Simulation summary

At the derived from AFQMC on cohesion (with the RPA's size correction) level, stannite CZGS in I-42m shows a correlation part of the cohesive energy of 1.76 eV atom⁻¹.

At the derived from AFQMC on cohesion (with the RPA's size correction) level, NaGe2N3 in Cmc2_1 shows a correlation part of the cohesive energy of 2.13 eV atom⁻¹.

At the derived from AFQMC on cohesion (with the RPA's size correction) level, half-Heusler MgLiSb in F-43m shows a correlation part of the cohesive energy of 1.18 eV atom⁻¹.

At the derived from AFQMC on cohesion (with the RPA's size correction) level, Ba2SrP2O8 in R-3m shows a correlation part of the cohesive energy of 2.01 eV atom⁻¹.

According to derived from AFQMC on cohesion (with the RPA's size correction), SnGaCuS4 in I-4 has a correlation part of the cohesive energy of 1.73 eV atom⁻¹.

At the derived from AFQMC on cohesion (with the RPA's size correction) level, RbLiS in P4/nmm shows a correlation part of the cohesive energy of 1.11 eV atom⁻¹.

At the derived from AFQMC on cohesion (with the RPA's size correction) level, lithium zinc antimonide (LiZnSb) in F-43m shows a correlation part of the cohesive energy of 1.25 eV atom⁻¹.

According to derived from AFQMC on cohesion (with the RPA's size correction), lithium metasilicate (Li2SiO3) in Cmc2_1 has a correlation part of the cohesive energy of 1.65 eV atom⁻¹.

According to derived from AFQMC on cohesion (with the RPA's size correction), CuHg2BS4 in I-4 has a correlation part of the cohesive energy of 1.58 eV atom⁻¹.

According to derived from AFQMC on cohesion (with the RPA's size correction), CuCd2InSe4 in I-42m has a correlation part of the cohesive energy of 1.33 eV atom⁻¹.